Calculated properties

## Pd2Al3 (P-3m1), free-standing 0.98 nm diameter [2-1-10] nanowire, 20 atoms per repeat, as Al12Pd8, 300 K, current along the wire
RPBE on rescaled r²SCAN geometries results
remark: not checked against measurements
ballistic conductance: 7.76 G₀
ballistic conductance per cross-sectional area: 0.775 ×10¹⁵ S/m²
ratio to the bulk's ballistic conductance per area: 1.42
ratio to the bulk's conductivity (at the same constant relaxation time): 1.16

## aqueous cleavage of the Si-O bond of Si(OH)3-OC(O)CH3 (a cluster model of deposited SiO2) by water (helped by H3PO4), associative pathway, 3 additional explicit waters, etchant concentration 1 mol/L
ωB97M-V/SMD//B3LYP-D4 results
remark: this method missed its lab check
Gibbs energy of the reactant complex relative to the separated reactants (25 °C): 10.7 kJ/mol
Gibbs energy of the first intermediate relative to the separated reactants (adduct, 25 °C): 44.4 kJ/mol
Gibbs energy of the second intermediate relative to the separated reactants (adduct, 25 °C): 39.8 kJ/mol
Gibbs energy of the third transition state relative to the separated reactants (Si-O breaks, 25 °C): 51.7 kJ/mol
Gibbs energy of the product complex relative to the separated reactants (25 °C): -3.6 kJ/mol

## amorphous GaZnO_x (Ga/Zn = 1/2), O atom (bonded to 1 Ga and 3 Zn at 1.88 to 2.15 Å) (the lower in coupling of 2 such), sample 3, generated by quenching, no defect introduced
r²SCAN with semicore states results
remark: such values missed their lab check; a learned potential made the glass
quadrupole coupling C_Q of ¹⁷O: -2.66 MHz

## ZrSiO4 (#141), substitutional phosphorus on the silicon site next to an oxygen monovacancy, charge 0, spin 1/2, about Cs symmetry, nucleus: Zr with 7 O at 2.15 to 2.29 Å, with the most spin
PBEsol on HSE06 geometries results
remark: hardly checked against measurements for such a metal; the orbital term is left out, and may be large; the isotropic part lacks core polarization
axial ⁹¹Zr hyperfine coupling b (A∥ = a + 2b): -14.5 MHz

## amorphous InGaO_x (In/Ga = 1/5), O atom (of a hydroxyl; neighbours Ga at 1.88 Å (which has 5 O), Ga at 1.88 Å (4 O); H at 0.971 Å; 0.97 Å from the defect) at interstitial H (charge +1; as a hydroxyl; nearest metals Ga at 2.4 Å, Ga at 2.5 Å, Ga at 2.7 Å, Ga at 2.7 Å and In at 3.5 Å)
r²SCAN with half a core hole results
remark: such values missed their lab check; a learned potential made the glass; includes a lasting rearrangement of the glass
shift of the onset of the O K-edge absorption (relative to the same atom without the defect): 3.29 eV
shift of the centroid of the O K-edge absorption (relative to the same atom without the defect): 1.66 eV

## bare Mo(110) surface, band of the rock of CH2 bonded to C and Ru (mixed with the rock of CH3 bonded to C; the lower in wavenumber of 2 such; one mode per cell) at the reacting site after the step Ru(dmbd)(CO)3 → Ru(dmbd)(CO)2* + CO* (dmbd = 2,3-dimethylbutadiene), 1.1 nm² supercell
r²SCAN+rVV10 results
remark: the product may have lower forms
share of the named motion in the band: 40 %

## bromellite (BeO), beryllium monovacancy, total magnetic moment 3 μB for q = +1 and 2 μB for q = 0
HISS results
remark: the carrier changes its orbital on the way; the carrier moves to other atoms on the way, and a lower barrier may exist; such barriers missed their lab check, and real ones can be far lower
classical capture barrier from the configuration-coordinate curves (hole capture at charge 0): 0.07 eV
Marcus capture barrier (hole capture at charge 0): 0.03 eV

## 4H-SiC, substitutional titanium on the silicon site next to the carbon self-interstitial, 4H polytype, charge +1, spin 1/2, on the quasi-cubic site of Si, about Cs symmetry, nucleus: Ti with 6 C at 1.98 to 2.59 Å, part of the defect, 2.31 Å from the atom with the most spin
DD-PBE0 on HSE06 geometries results
remark: transition-metal guests' couplings missed their lab check; this charge is never the stable one; the orbital term is left out, and may be large
axial ⁴⁷Ti hyperfine coupling b (A∥ = a + 2b): 4.34 MHz